Relaxed structures from a DFT study of Cl substituting for Si at the coincidence interface of Si-terminated NiSi2(111) with Si-terminated 3C-SiC(111)

They can include metastable forms and reference structures, such as a clean host or a free molecule. Learned potentials proposed many of the starting structures, and made any amorphous part.

A periodic cell (C52ClNi36Si123), relaxed in r2SCAN with the first 53 atoms held:
212
Lattice="11.424 0 0 -5.712 9.8935 0 0 0 22.908" pbc="T T T"
Ni 3.898 2.085 0.01
Ni 7.672 2.325 0.01
Ni 5.577 5.473 0.01
Ni 0.246 2.235 0.47
Ni -3.891 8.561 0.47
Ni 3.656 8.981 0.47
Ni -1.801 5.4 0.63
Ni 1.938 5.625 0.63
Ni -0.126 8.751 0.63
Si 2.005 0.93 0.915
Si 9.618 1.262 0.915
Si 5.524 7.69 0.915
Si 5.745 1.11 0.989
Si 3.809 4.361 0.989
Si 7.593 4.412 0.989
Si 0.129 4.414 1.189
Si -1.945 7.572 1.189
Si 1.827 7.79 1.189
Si -5.708 9.89 19.834
Si 3.042 0.821 20.099
Si 6.178 1.5 20.095
Si 9.194 2.215 20.099
Si 0.776 2.957 20.073
Si 3.931 3.791 20.095
Si 7.038 4.592 20.095
Si -1.379 5.365 20.126
Si 1.758 6.009 20.126
Si 4.911 6.846 20.099
Si -3.531 7.741 20.073
Si -0.368 8.403 20.126
Si 2.766 9.079 20.073
C 9.785 0.465 20.57
C 1.231 1.185 20.57
C 6.131 8.233 20.57
C 4.431 2.074 20.747
C 7.415 2.792 20.747
C -1.005 3.548 20.674
C 2.133 4.172 20.678
C 5.301 5.017 20.747
C -3.157 5.958 20.678
C 0.004 6.592 20.711
C 3.144 7.24 20.674
C -2.128 8.987 20.674
C 1.035 9.646 20.678
Si -5.708 9.89 22.236
Si 5.716 3.294 22.285
Si -1.512 3.404 22.504
Si 1.989 3.573 22.499
Si -3.604 6.383 22.499
Si 3.522 6.873 22.504
Si -1.999 9.499 22.504
Si 1.626 9.821 22.499
Si 0.004 6.592 22.613
Si 3.807 2.21 2.43
Si 7.607 2.251 2.416
Si 5.657 5.53 2.436
Si 0.018 2.255 2.694
Si -3.864 8.81 2.688
Si 3.738 8.895 2.684
Si -1.895 5.51 2.82
Si 1.878 5.585 2.822
Si -0.065 8.82 2.812
Ni 5.714 1.185 3.329
Ni 3.805 4.4 3.348
Ni 7.542 4.409 3.324
Ni 5.597 7.691 3.344
Ni 1.957 1.155 3.381
Ni 9.454 1.23 3.371
Ni -1.966 7.716 3.53
Ni 1.865 7.786 3.549
Ni 0.007 4.433 3.569
Si -0.038 0.067 4.086
Si 5.676 3.333 4.102
Si 7.515 6.619 4.08
Si 3.801 0.044 4.168
Si 7.592 0.097 4.192
Si 1.907 3.334 4.233
Si -1.929 3.366 4.219
Si 3.742 6.631 4.204
Si -0.03 6.653 4.287
Si 1.875 1.215 5.749
Si 5.665 1.174 5.67
Si 9.463 1.218 5.741
Si 7.562 4.442 5.658
Si 3.762 4.478 5.692
Si 5.598 7.8 5.701
Si -1.995 7.766 5.806
Si 1.842 7.813 5.838
Si -0.014 4.468 5.864
Ni 7.494 6.64 6.328
Ni -0.049 0.131 6.375
Ni 5.659 3.358 6.401
Ni 3.779 0.059 6.47
Ni 7.531 0.094 6.516
Ni 3.691 6.689 6.546
Ni -1.918 3.426 6.564
Ni 1.893 3.445 6.595
Ni -0.052 6.693 6.593
Si 5.617 5.553 7.106
Si 3.781 2.248 7.18
Si 7.567 2.307 7.162
Si -2.019 5.649 7.247
Si -3.924 8.866 7.242
Si 3.8 8.958 7.335
Si -0.061 8.882 7.391
Si 0.013 2.248 7.469
Si 1.806 5.624 7.479
Si 7.362 6.603 8.61
Si 5.668 3.371 8.748
Si 3.738 0.014 8.82
Si 7.505 0.136 8.873
Si -1.845 3.404 8.91
Si -0.126 6.721 8.949
Si 3.629 6.8 8.89
Si 1.945 3.467 8.957
Ni 5.502 5.543 9.32
Ni 3.843 2.25 9.378
Ni 7.587 2.357 9.359
Ni -2.127 5.575 9.461
Ni -3.997 8.78 9.469
Ni 3.701 9.044 9.646
Ni -0.088 8.892 9.723
Ni 0.181 2.44 9.944
Ni 1.825 5.727 9.901
Si 7.378 4.476 10.204
Si 5.731 1.259 10.268
Si 9.403 1.462 10.349
Si 3.79 4.398 10.279
Si 5.431 7.578 10.285
Si -0.02 0.096 10.358
Si 2.172 1.099 10.351
Si -0.21 4.679 10.43
Si 1.822 7.987 10.454
Cl -2.753 7.466 10.827
Si 1.795 6.043 12.418
Si -0.357 8.418 12.423
Si 0.8 2.976 12.511
Si 2.999 0.785 12.595
Si 6.127 1.483 12.585
Si 9.224 2.153 12.613
Si 3.953 3.829 12.563
Si 7.1 4.525 12.571
Si -1.209 5.245 12.576
Si 4.945 6.869 12.569
Si 2.629 9.007 12.581
Si -5.688 9.862 12.674
Si -3.4 7.582 12.83
C 2.159 4.269 13.12
C 0.05 6.604 13.106
C 9.659 0.388 13.231
C 4.367 2.037 13.168
C 7.475 2.733 13.175
C -0.913 3.465 13.215
C 5.336 5.067 13.154
C -2.992 5.778 13.216
C 3.149 7.265 13.161
C 6.26 8.092 13.242
C -2.13 8.917 13.193
C 0.909 9.624 13.2
C 1.282 1.269 13.264
Si 2.18 4.288 15.043
Si 0.033 6.593 15.03
Si 9.663 0.443 15.103
Si 1.312 1.271 15.117
Si 4.389 2.029 15.079
Si 7.48 2.75 15.087
Si -0.886 3.508 15.088
Si 5.307 5.057 15.07
Si -3.021 5.789 15.117
Si 3.11 7.295 15.052
Si 6.207 8.094 15.125
Si -2.135 8.898 15.089
Si 0.902 9.613 15.084
C 4.865 0.259 15.702
C 7.918 0.977 15.706
C -0.461 1.749 15.68
C 2.633 2.537 15.696
C 5.726 3.281 15.685
C 8.798 4.02 15.713
C 0.431 4.806 15.665
C 3.53 5.536 15.67
C 6.639 6.313 15.7
C -1.715 7.101 15.68
C 1.353 7.83 15.675
C 4.421 8.557 15.663
C -3.902 9.386 15.674
Si -0.466 1.759 17.544
Si 4.419 8.57 17.538
Si -3.915 9.399 17.544
Si 4.85 0.256 17.598
Si 7.918 0.974 17.594
Si 2.624 2.543 17.587
Si 5.721 3.286 17.592
Si 8.792 4.035 17.605
Si 0.426 4.809 17.58
Si 3.53 5.554 17.579
Si 6.63 6.333 17.594
Si -1.726 7.113 17.59
Si 1.347 7.828 17.584
C -5.7 9.874 18.012
C 3.093 0.789 18.19
C 6.161 1.51 18.205
C 9.203 2.253 18.198
C 0.833 3.026 18.171
C 3.962 3.797 18.202
C 7.046 4.551 18.206
C -1.33 5.332 18.213
C 1.765 6.046 18.208
C 4.872 6.806 18.184
C -3.479 7.645 18.174
C -0.398 8.374 18.212
C 2.682 9.076 18.174

A periodic cell (C52ClNi36Si123), relaxed in r2SCAN with the first 53 atoms held:
212
Lattice="11.424 0 0 -5.712 9.8935 0 0 0 22.908" pbc="T T T"
Ni 3.898 2.085 0.01
Ni 7.672 2.325 0.01
Ni 5.577 5.473 0.01
Ni 0.246 2.235 0.47
Ni -3.891 8.561 0.47
Ni 3.656 8.981 0.47
Ni -1.801 5.4 0.63
Ni 1.938 5.625 0.63
Ni -0.126 8.751 0.63
Si 2.005 0.93 0.915
Si 9.618 1.262 0.915
Si 5.524 7.69 0.915
Si 5.745 1.11 0.989
Si 3.809 4.361 0.989
Si 7.593 4.412 0.989
Si 0.129 4.414 1.189
Si -1.945 7.572 1.189
Si 1.827 7.79 1.189
Si -5.708 9.89 19.834
Si 3.042 0.821 20.099
Si 6.178 1.5 20.095
Si 9.194 2.215 20.099
Si 0.776 2.957 20.073
Si 3.931 3.791 20.095
Si 7.038 4.592 20.095
Si -1.379 5.365 20.126
Si 1.758 6.009 20.126
Si 4.911 6.846 20.099
Si -3.531 7.741 20.073
Si -0.368 8.403 20.126
Si 2.766 9.079 20.073
C 9.785 0.465 20.57
C 1.231 1.185 20.57
C 6.131 8.233 20.57
C 4.431 2.074 20.747
C 7.415 2.792 20.747
C -1.005 3.548 20.674
C 2.133 4.172 20.678
C 5.301 5.017 20.747
C -3.157 5.958 20.678
C 0.004 6.592 20.711
C 3.144 7.24 20.674
C -2.128 8.987 20.674
C 1.035 9.646 20.678
Si -5.708 9.89 22.236
Si 5.716 3.294 22.285
Si -1.512 3.404 22.504
Si 1.989 3.573 22.499
Si -3.604 6.383 22.499
Si 3.522 6.873 22.504
Si -1.999 9.499 22.504
Si 1.626 9.821 22.499
Si 0.004 6.592 22.613
Si 3.816 2.168 2.43
Si 7.612 2.216 2.416
Si 5.664 5.482 2.414
Si 0.018 2.192 2.692
Si -3.848 8.733 2.691
Si 3.758 8.812 2.695
Si -1.901 5.449 2.815
Si 1.887 5.526 2.823
Si -0.051 8.757 2.821
Ni 5.725 1.135 3.325
Ni 3.823 4.348 3.335
Ni 7.525 4.373 3.331
Ni 1.971 1.082 3.358
Ni 9.45 1.161 3.368
Ni 5.641 7.595 3.377
Ni 0.007 4.372 3.549
Ni -1.954 7.637 3.541
Ni 1.875 7.71 3.575
Si 5.683 9.874 4.043
Si 5.679 3.274 4.129
Si 7.585 0.025 4.215
Si 1.924 3.266 4.179
Si 9.476 3.31 4.182
Si 7.554 6.545 4.202
Si 3.765 6.559 4.219
Si -1.891 9.866 4.151
Si -0.024 6.575 4.323
Si 1.881 1.074 5.713
Si 5.663 1.083 5.671
Si 9.448 1.098 5.732
Si 3.783 4.395 5.682
Si 7.544 4.351 5.671
Si 5.66 7.643 5.739
Si -0.02 4.37 5.838
Si -1.958 7.629 5.83
Si 1.868 7.705 5.874
Ni 5.649 9.867 6.294
Ni 5.64 3.258 6.441
Ni -1.909 9.809 6.426
Ni 1.903 3.323 6.485
Ni 9.474 3.327 6.488
Ni 7.608 6.501 6.54
Ni 3.729 6.577 6.56
Ni 1.79 9.878 6.566
Ni -0.033 6.567 6.668
Si -0.021 2.103 7.241
Si 3.75 2.106 7.183
Si 7.57 2.208 7.173
Si 5.646 5.453 7.178
Si -3.94 8.799 7.245
Si 1.867 5.473 7.442
Si 3.803 8.851 7.364
Si -1.918 5.458 7.452
Si -0.082 8.76 7.451
Si -2.037 9.753 8.744
Si 1.907 3.319 8.83
Si 5.644 3.278 8.781
Si 9.494 3.306 8.832
Si 7.461 0.025 8.912
Si 7.593 6.426 8.893
Si 3.708 6.681 8.899
Si -0.044 6.583 9.022
Ni 3.835 2.109 9.378
Ni 7.557 2.261 9.378
Ni 5.598 5.448 9.386
Ni -0.047 2.244 9.459
Ni -4.009 8.574 9.463
Ni 3.63 8.922 9.715
Ni 1.904 5.613 9.837
Ni -1.817 5.376 9.888
Ni -0.24 8.75 9.886
Si -0.008 0.039 10.2
Si 5.749 1.18 10.285
Si 9.407 1.351 10.304
Si 3.818 4.286 10.267
Si 7.474 4.372 10.28
Si 5.467 7.529 10.306
Si 0.181 4.228 10.442
Si -2.204 7.592 10.426
Si 1.79 7.838 10.446
Cl 2.606 1.153 10.887
Si -1.35 5.312 12.43
Si 1.793 6.083 12.434
Si -0.404 8.42 12.417
Si 2.651 9.026 12.545
Si 0.031 0.009 12.591
Si 6.137 1.499 12.596
Si 9.228 2.182 12.578
Si 0.812 3.131 12.595
Si 3.958 3.862 12.597
Si 7.084 4.55 12.592
Si 4.952 6.894 12.572
Si -3.381 7.65 12.59
Si 3.07 0.835 12.873
C 0.003 6.599 13.046
C 9.671 0.425 13.198
C 4.41 2.085 13.246
C 7.478 2.751 13.176
C -0.951 3.538 13.178
C 2.192 4.338 13.184
C 5.329 5.093 13.171
C -3.045 5.845 13.184
C 3.153 7.297 13.159
C 6.266 8.147 13.195
C -2.13 8.956 13.215
C 0.91 9.623 13.163
C 1.275 1.336 13.257
Si 0.012 6.596 14.998
Si 3.111 7.324 15.049
Si 9.665 0.468 15.078
Si 1.286 1.31 15.125
Si 4.414 2.066 15.138
Si 7.484 2.772 15.086
Si -0.912 3.558 15.064
Si 2.194 4.331 15.081
Si 5.307 5.09 15.084
Si -3.047 5.841 15.079
Si 6.212 8.128 15.078
Si -2.148 8.901 15.099
Si 0.901 9.622 15.067
C 4.423 8.588 15.647
C 4.867 0.27 15.707
C 7.917 0.991 15.691
C -0.48 1.79 15.667
C 2.633 2.564 15.709
C 5.738 3.314 15.71
C 8.783 4.063 15.698
C 0.423 4.828 15.662
C 3.536 5.571 15.692
C 6.63 6.353 15.693
C -1.724 7.116 15.674
C 1.341 7.838 15.654
C -3.91 9.418 15.665
Si -0.476 1.782 17.538
Si 4.42 8.589 17.525
Si -3.921 9.417 17.538
Si 4.852 0.263 17.601
Si 7.917 0.984 17.585
Si 2.621 2.558 17.597
Si 5.728 3.305 17.606
Si 8.786 4.057 17.595
Si 0.418 4.824 17.578
Si 3.532 5.575 17.591
Si 6.627 6.357 17.587
Si -1.729 7.122 17.585
Si 1.341 7.836 17.573
C 0.007 0 18.008
C 3.092 0.8 18.191
C 6.162 1.52 18.206
C 9.196 2.269 18.191
C 0.828 3.04 18.171
C 3.962 3.812 18.206
C 7.046 4.571 18.208
C -1.334 5.344 18.212
C 1.762 6.057 18.208
C 4.873 6.826 18.187
C -3.482 7.661 18.171
C -0.4 8.38 18.211
C 2.678 9.085 18.165

A periodic cell (C52ClNi36Si123), relaxed in r2SCAN with the first 53 atoms held:
212
Lattice="11.424 0 0 -5.712 9.8935 0 0 0 22.908" pbc="T T T"
Ni 3.898 2.085 0.01
Ni 7.672 2.325 0.01
Ni 5.577 5.473 0.01
Ni 0.246 2.235 0.47
Ni -3.891 8.561 0.47
Ni 3.656 8.981 0.47
Ni -1.801 5.4 0.63
Ni 1.938 5.625 0.63
Ni -0.126 8.751 0.63
Si 2.005 0.93 0.915
Si 9.618 1.262 0.915
Si 5.524 7.69 0.915
Si 5.745 1.11 0.989
Si 3.809 4.361 0.989
Si 7.593 4.412 0.989
Si 0.129 4.414 1.189
Si -1.945 7.572 1.189
Si 1.827 7.79 1.189
Si -5.708 9.89 19.834
Si 3.042 0.821 20.099
Si 6.178 1.5 20.095
Si 9.194 2.215 20.099
Si 0.776 2.957 20.073
Si 3.931 3.791 20.095
Si 7.038 4.592 20.095
Si -1.379 5.365 20.126
Si 1.758 6.009 20.126
Si 4.911 6.846 20.099
Si -3.531 7.741 20.073
Si -0.368 8.403 20.126
Si 2.766 9.079 20.073
C 9.785 0.465 20.57
C 1.231 1.185 20.57
C 6.131 8.233 20.57
C 4.431 2.074 20.747
C 7.415 2.792 20.747
C -1.005 3.548 20.674
C 2.133 4.172 20.678
C 5.301 5.017 20.747
C -3.157 5.958 20.678
C 0.004 6.592 20.711
C 3.144 7.24 20.674
C -2.128 8.987 20.674
C 1.035 9.646 20.678
Si -5.708 9.89 22.236
Si 5.716 3.294 22.285
Si -1.512 3.404 22.504
Si 1.989 3.573 22.499
Si -3.604 6.383 22.499
Si 3.522 6.873 22.504
Si -1.999 9.499 22.504
Si 1.626 9.821 22.499
Si 0.004 6.592 22.613
Si 3.859 2.175 2.424
Si 7.67 2.224 2.436
Si 5.721 5.487 2.428
Si 0.104 2.206 2.684
Si -3.779 8.748 2.696
Si 3.838 8.827 2.689
Si -1.808 5.465 2.824
Si 1.945 5.526 2.816
Si 0.009 8.761 2.821
Ni 5.769 1.13 3.318
Ni 3.869 4.351 3.328
Ni 7.627 4.394 3.331
Ni 2.031 1.1 3.365
Ni 9.56 1.188 3.356
Ni 5.716 7.612 3.386
Ni 1.947 7.714 3.539
Ni 0.089 4.366 3.582
Ni -1.878 7.657 3.561
Si 5.761 3.297 4.048
Si 7.686 0.049 4.11
Si -5.648 9.885 4.083
Si -1.854 3.319 4.225
Si 1.998 3.268 4.231
Si -3.784 6.561 4.221
Si 3.838 6.567 4.199
Si -1.846 9.88 4.175
Si 0.054 6.577 4.308
Si 5.779 1.104 5.646
Si 1.999 1.108 5.732
Si 9.639 1.127 5.716
Si 3.889 4.408 5.67
Si 7.717 4.39 5.678
Si 5.799 7.66 5.749
Si 1.988 7.71 5.82
Si 0.115 4.362 5.876
Si -1.848 7.664 5.855
Ni 5.803 3.315 6.303
Ni 7.708 0.027 6.378
Ni -5.595 9.867 6.369
Ni 3.845 6.598 6.545
Ni -1.837 9.86 6.478
Ni -1.802 3.321 6.588
Ni 2.049 3.336 6.601
Ni -3.688 6.529 6.584
Ni 0.087 6.582 6.632
Si 7.666 2.204 7.141
Si 5.771 5.471 7.147
Si 3.971 2.167 7.158
Si 0.114 8.847 7.215
Si 0.133 2.093 7.349
Si 3.933 8.869 7.293
Si 1.988 5.515 7.445
Si -3.796 8.758 7.444
Si -1.789 5.484 7.467
Si 5.773 3.35 8.601
Si 7.735 0.055 8.699
Si -1.883 9.759 8.814
Si -1.695 3.303 8.922
Si 2.056 3.361 8.948
Si -3.711 6.474 8.945
Si 3.838 6.704 8.883
Si 0.106 6.569 8.97
Ni 7.685 2.313 9.339
Ni 3.939 2.147 9.355
Ni 5.697 5.461 9.352
Ni 0.115 8.781 9.425
Ni 3.887 8.926 9.585
Ni 0.242 2.166 9.656
Ni -1.695 5.414 9.908
Ni 2.021 5.65 9.883
Ni -3.727 8.511 9.909
Si 2.277 0.978 10.33
Si 9.507 1.35 10.309
Si 3.927 4.312 10.262
Si 7.594 4.412 10.262
Si -5.609 9.869 10.35
Si 5.615 7.461 10.36
Si -1.647 7.705 10.424
Si 1.987 7.939 10.383
Si 0.263 4.298 10.463
Cl 5.939 1.411 10.738
Si -1.367 5.325 12.413
Si 1.781 6.064 12.421
Si -3.515 7.716 12.51
Si -0.538 8.343 12.527
Si 2.983 0.831 12.612
Si 9.207 2.169 12.58
Si 0.78 3.132 12.576
Si 3.947 3.859 12.588
Si 7.066 4.554 12.569
Si 4.916 6.902 12.598
Si 2.583 9.012 12.562
Si 11.401 0.006 12.67
Si 6.104 1.503 12.813
C -3.084 5.889 13.122
C -0.005 6.569 13.088
C 9.607 0.415 13.215
C 1.241 1.349 13.221
C 4.349 2.067 13.217
C 7.455 2.751 13.202
C -0.987 3.542 13.166
C 2.178 4.323 13.177
C 5.311 5.093 13.17
C 3.11 7.291 13.168
C -2.232 8.959 13.203
C 0.829 9.596 13.182
C 6.19 8.157 13.259
Si -3.075 5.867 15.046
Si -0.008 6.579 15.018
Si 9.628 0.462 15.093
Si 1.275 1.31 15.097
Si 4.353 2.05 15.123
Si 7.466 2.782 15.11
Si -0.935 3.556 15.054
Si 2.174 4.324 15.075
Si 5.287 5.085 15.083
Si 3.082 7.319 15.061
Si 6.172 8.129 15.112
Si -2.21 8.912 15.079
Si 0.857 9.599 15.099
C 4.823 0.264 15.703
C 7.881 0.986 15.698
C -0.501 1.786 15.653
C 2.603 2.561 15.709
C 5.704 3.302 15.7
C 8.761 4.078 15.684
C 0.405 4.816 15.667
C 3.515 5.566 15.69
C 6.607 6.35 15.695
C -1.751 7.123 15.66
C 1.315 7.828 15.671
C 4.385 8.585 15.667
C -3.949 9.425 15.673
Si -0.49 1.78 17.531
Si 4.399 8.587 17.538
Si -3.942 9.42 17.54
Si 4.828 0.261 17.6
Si 7.897 0.982 17.593
Si 2.603 2.555 17.598
Si 5.708 3.3 17.602
Si 8.772 4.064 17.588
Si 0.406 4.818 17.58
Si 3.519 5.572 17.591
Si 6.614 6.353 17.588
Si -1.748 7.124 17.577
Si 1.325 7.832 17.585
C 11.414 0 18.009
C 3.075 0.8 18.193
C 6.144 1.516 18.205
C 9.182 2.272 18.184
C 0.815 3.036 18.172
C 3.947 3.809 18.205
C 7.032 4.568 18.204
C -1.346 5.346 18.209
C 1.75 6.053 18.209
C 4.86 6.823 18.188
C -3.496 7.661 18.169
C -0.415 8.379 18.21
C 2.661 9.084 18.173

A periodic cell (C52ClNi36Si123), relaxed in r2SCAN with the first 53 atoms held:
212
Lattice="11.424 0 0 -5.712 9.8935 0 0 0 22.908" pbc="T T T"
Ni 3.898 2.085 0.01
Ni 7.672 2.325 0.01
Ni 5.577 5.473 0.01
Ni 0.246 2.235 0.47
Ni -3.891 8.561 0.47
Ni 3.656 8.981 0.47
Ni -1.801 5.4 0.63
Ni 1.938 5.625 0.63
Ni -0.126 8.751 0.63
Si 2.005 0.93 0.915
Si 9.618 1.262 0.915
Si 5.524 7.69 0.915
Si 5.745 1.11 0.989
Si 3.809 4.361 0.989
Si 7.593 4.412 0.989
Si 0.129 4.414 1.189
Si -1.945 7.572 1.189
Si 1.827 7.79 1.189
Si -5.708 9.89 19.834
Si 3.042 0.821 20.099
Si 6.178 1.5 20.095
Si 9.194 2.215 20.099
Si 0.776 2.957 20.073
Si 3.931 3.791 20.095
Si 7.038 4.592 20.095
Si -1.379 5.365 20.126
Si 1.758 6.009 20.126
Si 4.911 6.846 20.099
Si -3.531 7.741 20.073
Si -0.368 8.403 20.126
Si 2.766 9.079 20.073
C 9.785 0.465 20.57
C 1.231 1.185 20.57
C 6.131 8.233 20.57
C 4.431 2.074 20.747
C 7.415 2.792 20.747
C -1.005 3.548 20.674
C 2.133 4.172 20.678
C 5.301 5.017 20.747
C -3.157 5.958 20.678
C 0.004 6.592 20.711
C 3.144 7.24 20.674
C -2.128 8.987 20.674
C 1.035 9.646 20.678
Si -5.708 9.89 22.236
Si 5.716 3.294 22.285
Si -1.512 3.404 22.504
Si 1.989 3.573 22.499
Si -3.604 6.383 22.499
Si 3.522 6.873 22.504
Si -1.999 9.499 22.504
Si 1.626 9.821 22.499
Si 0.004 6.592 22.613
Si 3.831 2.177 2.428
Si 7.628 2.223 2.428
Si 5.689 5.488 2.427
Si 0.045 2.198 2.698
Si -3.823 8.756 2.697
Si 3.79 8.827 2.697
Si -1.863 5.473 2.82
Si 1.908 5.535 2.82
Si -0.031 8.77 2.82
Ni 5.735 1.135 3.325
Ni 3.838 4.356 3.325
Ni 7.575 4.39 3.324
Ni 2.002 1.103 3.39
Ni 9.471 1.174 3.391
Ni 5.674 7.606 3.39
Ni 0.037 4.382 3.558
Ni -1.927 7.668 3.556
Ni 1.901 7.725 3.558
Si 5.716 3.293 4.088
Si -5.709 9.889 4.055
Si 7.603 0.036 4.211
Si -1.911 3.323 4.204
Si 1.952 3.287 4.211
Si 3.791 6.567 4.204
Si 7.591 6.555 4.21
Si -1.87 9.882 4.205
Si 0.004 6.591 4.31
Si 5.696 1.117 5.685
Si 3.839 4.404 5.684
Si 7.616 4.368 5.684
Si 1.943 1.12 5.756
Si 9.488 1.117 5.757
Si 0.031 4.38 5.846
Si -1.924 7.679 5.846
Si 1.909 7.723 5.847
Si 5.719 7.652 5.756
Ni 5.718 3.297 6.333
Ni -5.707 9.891 6.307
Ni -1.87 3.326 6.531
Ni -3.756 6.52 6.55
Ni 3.774 6.604 6.53
Ni -1.887 9.851 6.53
Ni 1.821 9.889 6.55
Ni 1.951 3.373 6.551
Ni 0.006 6.593 6.635
Si 3.863 2.192 7.185
Si 7.599 2.239 7.184
Si 5.69 5.453 7.184
Si 0.052 2.114 7.292
Si -3.898 8.792 7.292
Si 3.859 8.873 7.293
Si -1.859 5.47 7.442
Si 1.91 5.54 7.441
Si -0.035 8.769 7.442
Si 7.518 0.042 8.879
Si -1.802 3.283 8.861
Si 1.998 3.36 8.879
Si 7.633 6.482 8.878
Si 3.773 6.683 8.861
Si -1.958 9.814 8.86
Si 0.004 6.593 8.968
Ni 3.844 2.148 9.432
Ni 7.648 2.248 9.431
Ni 5.658 5.491 9.43
Cl 5.718 3.295 9.55
Ni 0.168 2.179 9.589
Ni -3.899 8.655 9.591
Ni 3.741 8.942 9.591
Ni -1.68 5.371 9.901
Ni 1.903 5.743 9.899
Ni -0.212 8.662 9.9
Si 2.165 1.008 10.317
Si 9.471 1.363 10.319
Si 5.51 7.512 10.318
Si -5.708 9.889 10.309
Si 5.732 0.935 10.353
Si 3.665 4.462 10.354
Si 7.751 4.49 10.355
Si 0.257 4.266 10.468
Si -2.135 7.535 10.467
Si 1.889 7.973 10.467
Si -1.352 5.314 12.438
Si 1.789 6.058 12.437
Si -0.424 8.406 12.437
Si 2.99 0.823 12.582
Si 6.115 1.474 12.61
Si 9.221 2.169 12.583
Si 0.798 3.135 12.594
Si 3.941 3.86 12.61
Si 7.094 4.55 12.611
Si 4.94 6.892 12.582
Si -3.387 7.634 12.594
Si 2.603 9.009 12.593
Si -5.707 9.89 12.641
C 0.004 6.593 13.054
C 9.638 0.407 13.209
C 1.255 1.342 13.209
C 4.358 2.061 13.165
C 7.464 2.735 13.165
C -0.967 3.536 13.173
C 2.179 4.328 13.205
C 5.328 5.088 13.165
C -3.044 5.841 13.205
C 3.137 7.28 13.173
C 6.257 8.134 13.209
C -2.157 8.962 13.172
C 0.879 9.608 13.205
Si 0.004 6.593 15.006
Si 9.65 0.46 15.087
Si 1.295 1.306 15.087
Si 4.378 2.043 15.084
Si 7.47 2.762 15.085
Si -0.921 3.551 15.062
Si 2.182 4.324 15.09
Si 5.301 5.079 15.085
Si -3.05 5.841 15.09
Si 3.101 7.312 15.062
Si 6.205 8.118 15.088
Si -2.167 8.914 15.062
Si 0.881 9.613 15.089
C 4.846 0.268 15.696
C 7.904 0.985 15.697
C -0.48 1.781 15.652
C 2.622 2.555 15.697
C 5.716 3.295 15.686
C 8.773 4.054 15.696
C 0.412 4.823 15.666
C 3.53 5.562 15.696
C 6.623 6.344 15.697
C -1.732 7.124 15.666
C 1.333 7.83 15.666
C 4.414 8.579 15.651
C -3.92 9.418 15.651
Si -0.476 1.777 17.529
Si 4.415 8.584 17.529
Si -3.926 9.416 17.529
Si 4.84 0.263 17.594
Si 7.91 0.982 17.589
Si 2.616 2.551 17.589
Si 5.716 3.295 17.594
Si 8.78 4.052 17.594
Si 0.411 4.82 17.58
Si 3.528 5.569 17.594
Si 6.622 6.351 17.59
Si -1.734 7.126 17.58
Si 1.335 7.831 17.58
C -5.708 9.89 18.005
C 3.085 0.797 18.189
C 6.154 1.515 18.203
C 9.194 2.265 18.189
C 0.825 3.035 18.168
C 3.956 3.805 18.203
C 7.038 4.564 18.203
C -1.341 5.344 18.21
C 1.757 6.052 18.21
C 4.869 6.822 18.189
C -3.487 7.66 18.168
C -0.405 8.381 18.21
C 2.674 9.082 18.168
